Computed values

the reaction RuCl* + H* → Ru* + HCl* on Ru(0001)
functional: optB88-vdW//rev-vdW-DF2
remark: the same calculation in rev-vdW-DF2 missed its lab check; probably too high; only an estimate, as no saddle converged
E_act vs. separately adsorbed reactants: 1.91 eV

reaction of adsorbed Al(CH3)3 with adsorbed MoO2F2 to form adsorbed Al(CH3)3F and MoO2F on Mo(110)
functional: r2SCAN+rVV10//rev-vdW-DF2
remark: the same calculation in rev-vdW-DF2 missed its lab check; only an estimate, as no saddle converged; further bonds break past the saddle
E_act vs. separately adsorbed reactants: 0.41 eV